Calculated properties

crystal, space group, functional, result
In8Te12S3, C2/c, r2SCAN+rVV10, nearest neighbours (In–S) 2.49 Å; nearest neighbours (In–Te) 2.75 Å
hexagonal Ti4SiC2Sb, "P-6m2, No. 187", r2SCAN meta-GGA, nearest neighbours (Ti–C) 2.13 Å; nearest neighbours (Ti–Si) 2.69 Å; nearest neighbours (Ti–Sb) 2.88 Å
triclinic silver cobalt fluoride (AgCo2F6), "P-1, No. 2", r2SCAN+U, nearest neighbours (Co–F) 1.98 Å; nearest neighbours (Ag–F) 2.18 Å
MgIrCuAl, F-43m, r2SCAN meta-GGA, nearest neighbours (Ir–Al) 2.62 Å; nearest neighbours (Mg–Cu) 2.62 Å; nearest neighbours (Mg–Ir) 2.62 Å
ScPd8Bi2, C2/m, r2SCAN meta-GGA, nearest neighbours (Pd–Bi) 2.72 Å; nearest neighbours (Pd–Pd) 2.74 Å; nearest neighbours (Sc–Pd) 2.78 Å
orthorhombic OsBr2F2, "Cmmm, No. 65", r2SCAN+rVV10, nearest neighbours (Os–F) 1.89 Å; nearest neighbours (Os–Br) 2.50 Å
orthorhombic Ag-Au compound Ag3Au5, "Cmmm, No. 65", r2SCAN meta-GGA, nearest neighbours (Ag–Ag) 2.90 Å; nearest neighbours (Ag–Au) 2.90 Å; nearest neighbours (Au–Au) 2.90 Å
tetragonal Ag4AsSe5, "I4, No. 79", r2SCAN meta-GGA, nearest neighbours (As–Se) 2.45 Å; nearest neighbours (Ag–Se) 2.70 Å
monoclinic praseodymium yttrium chloride (PrYCl3), "C2/m, No. 12", r2SCAN+rVV10, nearest neighbours (Y–Cl) 2.74 Å; nearest neighbours (Pr–Cl) 2.80 Å
orthorhombic scandium manganese germanide (ScMn6Ge6), "Immm, No. 71", r2SCAN meta-GGA, nearest neighbours (Mn–Ge) 2.49 Å; nearest neighbours (Ge–Ge) 2.60 Å; nearest neighbours (Sc–Ge) 2.75 Å
monoclinic Cs2Pb2TeS2, "C2/m, No. 12", r2SCAN+rVV10, nearest neighbours (Pb–S) 2.64 Å; nearest neighbours (Pb–Te) 3.12 Å; nearest neighbours (Cs–S) 3.65 Å
rhombohedral K2NaAsCl6, "R-3, No. 148", r2SCAN+rVV10, nearest neighbours (As–Cl) 2.49 Å; nearest neighbours (Na–Cl) 2.71 Å; nearest neighbours (K–Cl) 3.11 Å